Simulation summary

## B2 ZrCo (Pm-3m), transition: Curie
r2SCAN disordered spins results
mean-field Curie temperature from disordered local moments: 733 K

## tetragonal carbon ditelluride (CTe₂) (I-42d, tetragonal), non-spin-polarized
r2SCAN+rVV10 results
heat of formation: 0.94 eV/atom

## Pd2BiSe (P-6m2)
r2SCAN+rVV10 results
D_calc: 10.21 g/cm^3
cohesion energy: 3.84 eV/atom
D(E_F): 0.513 per eV per atom

## c-boron phosphide
r2SCAN+rVV10 results
G: 174 GPa
modulus of elasticity in tension: 390 GPa
experiment: shear modulus 136 GPa, Young's modulus 324 GPa

## rhombohedral platinum selenide (Pt₂Se₃) (R-3m, rhombohedral), (0001) surface plane
r2SCAN+rVV10 results
E_vac − E_F: 5.18 eV

## Zr6Cu16Al7 (Fm-3m)
DFT (r2SCAN) results
current spin polarization P (majority minus minority): 0.00 %
smallest principal value of the plasma frequency tensor: 2.07 eV
largest principal value of the plasma frequency tensor: 2.07 eV
resistivity–MFP product: 30.6 10⁻¹⁶ Ω m²
resistivity–mean free path product along the most favorable axis: 30.6 10⁻¹⁶ Ω m²
resistivity times electron mean free path along the axis where the product is largest: 30.6 10⁻¹⁶ Ω m²

## Cu2CdGeTe2S2 (C2), (001) surface
r2SCAN+rVV10 results
surface energy: 0.53 J/m2

## 3R-molybdenum diselenide (R3m, rhombohedral)
r2SCAN+rVV10 results
volume per atom: 20.7 Å3/atom

## rhombohedral Hf-V-Al compound Hf₂VAl₃ (R-3m, rhombohedral)
DFT (r2SCAN) results
compression modulus: 128 GPa

## Ta3W2 (I4/mmm), (110) surface
DFT (r2SCAN) results
surface energy: 2.93 J/m2

## Pt2SnSb2Te (P21)
DFT (r2SCAN) results
D_calc: 10.48 g/cm^3
decomposition energy (negative if stable): 90 meV atom⁻¹
cohesion energy: 4.12 eV/atom
D(E_F): 0.30 per eV per atom

## tetragonal yttrium selenide (Y₄Se₇) (P-4b2, tetragonal), (110) surface plane
r2SCAN+rVV10 results
surface energy: 0.70 J/m2